crystal & space group & method & result \\
\hline
magnesium nitride (Mg$_{3}$N$_{2}$) & R$\bar{3}$c, no. 167 & DFT-r2SCAN & ratio of bulk to shear moduli (K/G) 1.42; longitudinal sound velocity 9.17 km/s; shear wave velocity 5.53 km/s; Debye sound velocity v$_{D}$ 6.11 km/s; Debye temp. 796 K; minimum phonon thermal conductivity 2.2 W/m-K \\
Fe2Pd5Zn & Pbam & DFT-r2SCAN & average QTAIM charge of Fe 0.79 e; average QTAIM charge of Pd -0.41 e; average QTAIM charge of Zn 0.46 e \\
barium manganese tin selenide (BaMnSn$_{2}$Se$_{4}$) & Cmcm, no. 63 & r²SCAN+rVV10 & modulus of rigidity (G) 15.2 GPa; tensile modulus 41.2 GPa; Poisson's ratio (μ) 0.36; density 5.47 g/cm^3; bulk modulus B 47.4 GPa; universal anisotropic index 4.6 \\
scandium magnesium germanide (Sc$_{2}$MgGe$_{2}$) & P4/mbm, no. 127 & DFT-r2SCAN & calculated band gap 0.0 eV \\
intermetallic Ta$_{6}$NbMo$_{5}$ & Cmmm, no. 65 & DFT-r2SCAN & free-carrier plasma frequency 6.60 eV; r.m.s. Fermi speed 5.73 ×10⁵ m/s; ρλ 7.41 ×10⁻¹⁶ Ω m²; smallest intraband plasma frequency 5.88 eV; max. plasma freq. 7.39 eV; resistivity scaling figure of merit ρλ for the best axis 6.21 ×10⁻¹⁶ Ω m² \\
Ga$_{2}$MgO$_{6}$Te & C2/c, no. 15 & DFT-r2SCAN & C$_{44}$ 70.1 GPa; C$_{55}$ 55.5 GPa; C$_{66}$ 43.0 GPa; C$_{15}$ -2.1 GPa; C$_{25}$ 21.3 GPa; C$_{35}$ 15.2 GPa \\
lanthanum osmium bromide (La$_{4}$OsBr$_{4}$) & C2/c, no. 15 & r²SCAN+rVV10 & E above hull 44 meV/atom; cohesive energy of the solid 4.96 eV/atom; density 6.00 g/cm^3; E$_{form}$ (SOC) -1.463 eV/atom \\
calcium magnesium rhodium arsenide (Ca$_{2}$MgRh$_{4}$As$_{3}$) & P$\bar{4}$m2, no. 115 & DFT-r2SCAN & principal component of the electric field gradient at the calcium site 1.19 ×10²¹ V/m²; EFG asymmetry (Ca) 0.25; unsigned quadrupole coupling constant (QCC) of Ca 1.17 MHz; highest nuclear quadrupole resonance frequency of calcium 0.249 MHz; principal component of the electric field gradient at the magnesium site -0.19 ×10²¹ V/m²; EFG asymmetry (Mg) 0.00 \\
C$_{3}$H$_{4}$N$_{4}$ & P$\bar{1}$, no. 2 & r²SCAN+rVV10 & formation energy per atom 0.0 eV/atom \\
VO3H & P21/m & r²SCAN+rVV10 & conduction-band effective mass 3.20 m₀ \\
C34H28CaN2O8P2 & C2 & r²SCAN+rVV10 & cell volume per atom 10 A^3/atom \\
intermetallic Mn$_{2}$Pt$_{9}$In & P4/mmm, no. 123 & DFT-r2SCAN & g(E$_{F}$) 0.78 per eV per atom \\
calcium gold silicide (Ca$_{4}$Au$_{5}$Si$_{2}$) & P2/m, no. 10 & DFT-r2SCAN & interband part of Im ε(ω) at a photon energy of 3 eV 8.0; interband part of Im ε(ω) at a photon energy of 5 eV 5.7 \\
Ni2CuIn & I4/mmm & DFT-r2SCAN & g(E$_{F}$) 0.33 per eV per atom \\
intermetallic LuCd$_{3}$ & Cmcm, no. 63 & DFT-r2SCAN & reflectance (λ = 450 nm) 57 %; reflectance (λ = 550 nm) 58 %; reflectance (λ = 633 nm) 61 %; reflectance (λ = 650 nm) 62 % \\
yttrium scandium sulfide (YScS) & P3m1, no. 156 & DFT-r2SCAN & formation energy per atom -1.4 eV/atom \\
CuF$_6$Np & P-1 & r²SCAN shifted to the HSE06 gap & photon energy hν at the 1 per micron onset of direct absorption 3.71 eV; calculated absorption edge offset above E$_{g}$ 0.04 eV; photon energy hν at the 10 per micron onset of direct absorption 3.79 eV; α$_{dir}$(589 nm) 0.00 per μm; limiting efficiency of a 0.5-micrometre-thick solar cell based on the direct absorption spectrum 0.5 % \\
Mo$_{2}$O$_{12}$P$_{3}$ & P1, no. 1 & DFT-HSE06 & maximum absolute site-projected moment within Mo spheres 1.10 μB \\
intermetallic Mg$_{3}$In$_{4}$Sn & C2/m, no. 12 & DFT-r2SCAN & number of 5p electrons per tin atom in filled states 3.3; Sn 5p-band center vs. E$_{F}$ (occupied states) -2.97 eV \\
barium manganese sulfide (Ba$_{2}$MnS$_{3}$) & Cmcm, no. 63 & DFT-HSE06 & calculated band gap 2.6 eV \\
Sc$_{4}$SiTe$_{3}$ & I4/mmm, no. 139 & DFT-r2SCAN & unscreened Drude ħω_p 3.55 eV; minimum unscreened ħω_p over polarizations 2.24 eV; energy of the lowest-lying plasmon 16.43 eV; solar absorptance α$_{s}$ (opaque) 60 %; daylight transmission at 10 nm thickness 41 %; width of the hyperbolic region 0.00 eV \\
Y2NiIr3 & R-3m & DFT-r2SCAN & electronic density of states N(E$_{F}$) with SO coupling 0.63 per eV per atom; E$_{coh}$ with spin-orbit coupling 6.11 eV/atom \\
C$_{10}$H$_{14}$B$_{2}$Cl$_{4}$N$_{2}$O$_{4}$Pt & P$\bar{1}$, no. 2 & r²SCAN+rVV10 & bulk modulus K 17 GPa \\
elpasolite Br$_{6}$Cs$_{2}$GdLi & - & r²SCAN+rVV10 & highest nuclear quadrupole resonance frequency of bromine 33.0 MHz \\